DFT results

| crystal | symmetry | system | theory | result |
|---|---|---|---|---|
| CoPdF<sub>4</sub> | Cmmm, #65 | +1.5% biaxial (001) strain at constant perpendicular cell length | DFT (PBE) | mean nearest-neighbor separation 2.057 angstrom; shortest F–neighbor distance in the first coordination shell 1.988 angstrom; maximum distance from F to its first-shell neighbors 2.267 angstrom |
| MgCdAsCl | P3m1, #156 | at the lattice parameters of MgZnAsCl | DFT (PBEsol) | mean nearest-neighbor separation 2.518 angstrom; avg. 1NN shell distance (Cd site) 2.493 angstrom |
| ordered GeS<sub>0.5</sub>Se<sub>0.5</sub> | - | freestanding sheet, ε<sub>biax</sub> = -1% in plane | DFT (PBE) | mean nearest-neighbor separation 2.474 angstrom; separation of the outermost nuclei along the surface normal 2.648 angstrom; shortest Se–neighbor distance in the first coordination shell 2.551 angstrom; maximum distance from Se to its first-shell neighbors 2.618 angstrom |
| Nd<sub>2</sub>FeScO<sub>6</sub> | P4/mmm, #123 | at the lattice parameters of La<sub>2</sub>FeScO<sub>6</sub> | DFT (PBEsol) | mean nearest-neighbor separation 2.075 angstrom; mean distance between the neodymium site and the 12 closest atoms 2.770 angstrom |
| Ba<sub>2</sub>ZrSnO<sub>6</sub> | I4/m, #87 | at the lattice parameters of Sr<sub>2</sub>ZrSnO<sub>6</sub> | DFT (PBEsol) | mean nearest-neighbor separation 2.182 angstrom; mean distance between the barium site and the 8 closest atoms 2.831 angstrom |
| Mg<sub>2</sub>ZrTiS<sub>6</sub> | R3, #146 | -3% [11-20] uniaxial strain, lateral dimensions fixed | DFT (PBE) | mean nearest-neighbor separation 2.451 angstrom; shortest Ti–neighbor distance in the first coordination shell 2.374 angstrom; maximum distance from Ti to its first-shell neighbors 2.498 angstrom |
| CuAl<sub>2</sub>O<sub>2</sub>S<sub>2</sub> | Imma, #74 | +1.5% [010] uniaxial strain, lateral dimensions fixed | DFT (PBEsol) | mean nearest-neighbor separation 2.027 angstrom; shortest Al–neighbor distance in the first coordination shell 1.894 angstrom; maximum distance from Al to its first-shell neighbors 1.955 angstrom |
| HfSi | Pnma | on the lattice of TiSi | DFT (PBE) | mean nearest-neighbor separation 2.473 angstrom; mean distance between the hafnium site and the 7 closest atoms 2.631 angstrom |
| RbLiTa<sub>2</sub>O<sub>6</sub> | Cmmm, #65 | at the lattice parameters of KLiTa<sub>2</sub>O<sub>6</sub> | DFT (PBEsol) | mean nearest-neighbor separation 2.131 angstrom; mean distance between the rubidium site and the 12 closest atoms 2.813 angstrom |
| ZrSnSe<sub>4</sub> | P2/m, #10 | at the lattice parameters of TiSnSe<sub>4</sub> | PBE+D3(BJ) | mean nearest-neighbor separation 2.671 angstrom; mean distance between the zirconium site and the 6 closest atoms 2.673 angstrom |
| ZrMoS4 | - | sheet | DFT (PBEsol) | mean nearest-neighbor separation 2.437 angstrom; separation of the outermost nuclei along the surface normal 3.185 angstrom; unit-cell parameter a 3.299 angstrom; b lattice parameter 5.835 angstrom; mean distance between the zirconium site and the 6 closest atoms 2.538 angstrom |
| ScGe<sub>2</sub>SbTe<sub>5</sub> | P3m1, #156 | +3% biaxial (0001) strain at constant perpendicular cell length | rev-vdW-DF2 | mean nearest-neighbor separation 2.977 angstrom; shortest Sc–neighbor distance in the first coordination shell 2.915 angstrom; maximum distance from Sc to its first-shell neighbors 3.072 angstrom |
| rocksalt silver chloride | Fm-3m, #225 | sheared by +4.5% between the [001] and [110] axes | DFT (PBE) | mean nearest-neighbor separation 2.809 angstrom; shortest Cl–neighbor distance in the first coordination shell 2.809 angstrom; maximum distance from Cl to its first-shell neighbors 2.809 angstrom |
| 8H-zinc sulfide | P6<sub>3</sub>mc, #186 | -1.5% biaxial (10-10) strain at constant perpendicular cell length | DFT (PBE) | mean nearest-neighbor separation 2.330 angstrom; shortest S–neighbor distance in the first coordination shell 2.328 angstrom; maximum distance from S to its first-shell neighbors 2.337 angstrom |
| CoAg<sub>3</sub>Cu<sub>2</sub>Sn<sub>6</sub> | P-3m1, #164 | +3% [11-20] uniaxial strain, lateral dimensions fixed | DFT (PBEsol) | mean nearest-neighbor separation 2.652 angstrom; shortest Cu–neighbor distance in the first coordination shell 2.436 angstrom; maximum distance from Cu to its first-shell neighbors 2.785 angstrom |
| hexagonal NbYSe2Te2 | P-6m2 | keeping the InNbSe2Te2 lattice | r2SCAN+D3(BJ) | mean nearest-neighbor separation 2.797 angstrom; mean distance between the yttrium site and the 6 closest atoms 2.791 angstrom |
| ZrTaCSi | R3m, #160 | at the lattice parameters of TiTaCSi | r2SCAN meta-GGA | mean nearest-neighbor separation 2.285 angstrom; mean distance between the zirconium site and the 3 closest atoms 2.226 angstrom |
| monoclinic lanthanum tantalate | P2<sub>1</sub>/c, #14 | +1.5% [100] uniaxial strain, lateral dimensions fixed | DFT (PBEsol) | mean nearest-neighbor separation 2.036 angstrom; shortest O–neighbor distance in the first coordination shell 1.931 angstrom; maximum distance from O to its first-shell neighbors 2.036 angstrom |
| Ga<sub>2</sub>AlP<sub>3</sub> | P3m1, #156 | sheared by +1.2% between the [11-20] and [1-100] axes | DFT (PBE) | mean nearest-neighbor separation 2.378 angstrom; shortest Al–neighbor distance in the first coordination shell 2.376 angstrom; maximum distance from Al to its first-shell neighbors 2.385 angstrom |
| ZrSSe | - | freestanding sheet, ε<sub>biax</sub> = +0.8% in plane | DFT (PBEsol) | mean nearest-neighbor separation 2.596 angstrom; separation of the outermost nuclei along the surface normal 2.998 angstrom; shortest Zr–neighbor distance in the first coordination shell 2.549 angstrom; maximum distance from Zr to its first-shell neighbors 2.690 angstrom |
| In2S3 | - | sheet, on the lattice of Sb2S3 | DFT (PBEsol) | mean nearest-neighbor separation 2.466 angstrom; separation of the outermost nuclei along the surface normal 4.309 angstrom; avg. 1NN shell distance (In site) 2.544 angstrom |
| wurtzite boron nitride | - | +1.5% biaxial (10-10) strain at constant perpendicular cell length | DFT (PBEsol) | mean nearest-neighbor separation 1.564 angstrom; shortest N–neighbor distance in the first coordination shell 1.564 angstrom; maximum distance from N to its first-shell neighbors 1.599 angstrom |
| Ge<sub>2</sub>PBr | - | freestanding sheet, ε<sub>biax</sub> = -2.4% in plane | DFT (PBE) | mean nearest-neighbor separation 2.497 angstrom; separation of the outermost nuclei along the surface normal 8.774 angstrom; shortest Ge–neighbor distance in the first coordination shell 2.410 angstrom; maximum distance from Ge to its first-shell neighbors 2.932 angstrom |
| alpha-molybdenum monoboride | - | -3.6% biaxial (110) strain at constant perpendicular cell length | DFT-LDA | mean nearest-neighbor separation 2.012 angstrom; shortest B–neighbor distance in the first coordination shell 1.810 angstrom; maximum distance from B to its first-shell neighbors 1.810 angstrom |